[SevenNet-0 (machine-learned potential)] Cu3InSe4 [I-42m], (100) surface, 8.4 Å film: surface energy = 0.5 J/m²
[LDA] MgMo2Si2 [P4/mbm], (100) surface, 13.2 Å film (remark: doubtful: it includes the strain energy of another functional's geometry): surface energy = 2.7 J/m²